Simulation summary

Ti3Mo (No. 71) by DFT-PBEsol -> lowest zone-center optical phonon frequency (negative if imaginary) 84.23 cm-1, EPC constant λ 0.938, mean free path l_e of conduction electrons at 300 K 1.935 nm
BeCdPo2 (Pmn21) by DFT-r2SCAN -> lowest zone-center optical phonon frequency (negative if imaginary) 23.74 cm-1
Zn4SSe3 (P3m1), at 1.5 GPa by DFT-PBEsol -> lowest zone-center optical phonon frequency (negative if imaginary) 42.09 cm-1
PtSSe (R-3m), +1.8% shear strain between [1-100] and [0001] by rVV10 -> lowest zone-center optical phonon frequency (negative if imaginary) 28.76 cm-1